DFT results

rev-vdW-DF2//r²SCAN+rVV10 run on clean ruthenium (0001) surface, reaction [C2H3O2]* + HfCpCl3 → Cl* + [C2H3O2]Hf(C5H5)Cl2* (HfCpCl3 = trichloro(cyclopentadienyl)hafnium) at a full inhibitor layer of acetic acid (bound by AcOH → C2H3O2* + ½ H2; 7.6 per nm²), 1.57 nm² cell (remark: not checked against measurements; a higher saddle may lie on the way) finished: transition-state energy referenced to the reactants at infinite separation = 2.17 eV, Ea from the adsorbed state = 2.55 eV
r²SCAN+rVV10 run on clean tungsten (110) surface, reaction Ru(EtCp)2 → Ru(EtCp)* + EtCp* (Ru(EtCp)2 = bis(ethylcyclopentadienyl)ruthenium) at a full inhibitor layer of butylphosphonic acid (bound by BuPO3H2 → PC4H10O3* + ½ H2; 5.4 per nm²), 1.48 nm² cell (remark: not checked against measurements; a surface atom is drawn up, over an unknown barrier; from a constrained structure, not a true saddle; its electronic state is in doubt) finished: transition-state energy referenced to the reactants at infinite separation = 9.33 eV, Ea from the adsorbed state = 9.93 eV, change in transition-state energy due to the inhibitor (inhibited − uninhibited, most favorable site on each) = 12.75 eV
r²SCAN+rVV10 run on amorphous SiO2 with 4.1 OH per nm², reaction O-H* + Ru(EtCp)2 → O-Ru(EtCp)* + EtCpH (Ru(EtCp)2 = bis(ethylcyclopentadienyl)ruthenium) at a full inhibitor layer of CF3COOH (bound by CF3COOH + OH* → C2O2F3* + H2O; 3.4 per nm²), less one molecule per cell,, 1.45 nm² cell (remark: not checked against measurements; an unconfirmed saddle; one patch of a glass that a learned potential made; the slab has a lower form) finished: transition-state energy referenced to the reactants at infinite separation = 1.68 eV, Ea from the adsorbed state = 2.53 eV
optB88-vdW//r²SCAN+rVV10 run on amorphous Si₃N₄ with 4.3×10¹⁴ cm⁻² NH₂ and 4.3×10¹⁴ cm⁻² NH, reaction N-H* + Ru(EtCp)2 → N-Ru(EtCp)* + EtCpH (Ru(EtCp)2 = bis(ethylcyclopentadienyl)ruthenium) at a full inhibitor layer of butyltrihydroxysilane (bound by Si(nBu)(OH)3 + NH2* → SiC4H11O3* + NH3; 3.4 per nm²), less one molecule per cell,, 1.16 nm² cell (remark: not checked against measurements; an unconfirmed saddle; its edge-sharing tetrahedra may be unusually reactive; one patch of a glass that a learned potential made; the reference layer relaxed to a lower form; the slab has a lower form) finished: transition-state energy referenced to the reactants at infinite separation = 1.96 eV, Ea from the adsorbed state = 3.59 eV, change in transition-state energy due to the inhibitor (inhibited − uninhibited, most favorable site on each) = 0.66 eV
HSE06-D3(BJ)//r²SCAN+rVV10 run on amorphous HfO₂ with 6.7×10¹⁴ OH/cm², reaction MoO2Cl2 → MoO2Cl* + Cl* at a full inhibitor layer of aniline (bound by aniline + OH* → C6H6N* + H2O; 4.2 per nm²), 1.19 nm² cell (remark: not checked against measurements; an unconfirmed saddle; one patch of a glass that a learned potential made) finished: transition-state energy referenced to the reactants at infinite separation = 0.74 eV, Ea from the adsorbed state = 1.32 eV, change in transition-state energy due to the inhibitor (inhibited − uninhibited, most favorable site on each) = 2.58 eV
ωB97M-V//r²SCAN+rVV10 run on amorphous Al₂O₃ with 7.2×10¹⁴ OH/cm², reaction WF6 → WF5* + F* at a full inhibitor layer of acetic acid (bound by AcOH + OH* → C2H3O2* + H2O; 5.4 per nm²), less one molecule per cell,, 1.11 nm² cell (remark: not checked against measurements; a higher saddle may lie on the way; a surface atom is drawn up, over an unknown barrier; one patch of a glass that a learned potential made; the reference layer relaxed to a lower form; the slab has a lower form; the top may be a constrained point on the way into the layer) finished: transition-state energy referenced to the reactants at infinite separation = 2.06 eV, change in transition-state energy due to the inhibitor (inhibited − uninhibited, most favorable site on each) = 3.61 eV